AlYSe2S(010) slab (Pnma) / r²SCAN+rVV10 / γ_surf: 0.8 J/m^2
Ru3Sc2Si(10-12) slab (P6_3/mmc) / r2SCAN / γ_surf: 2.0 J/m^2
SnPbGe2Te4(11-2) slab (Cm) / r²SCAN+rVV10 / γ_surf: 0.4 J/m^2
CsRb2Hf3Ge3TaO16 (Cmc21), (110) surface / r2SCAN / γ_surf: 0.7 J/m^2
CaMgTe2 (R-3m), (10-14) surface / r²SCAN+rVV10 / γ_surf: 0.4 J/m^2
Zn3CdSe4(102) slab (C2) / r²SCAN+rVV10 / γ_surf: 0.5 J/m^2
W2Ti3O12(001) slab (Pbcn) / r2SCAN / γ_surf: 0.6 J/m^2
Cd2TeS (I-42d), (001) surface / r2SCAN / γ_surf: 0.4 J/m^2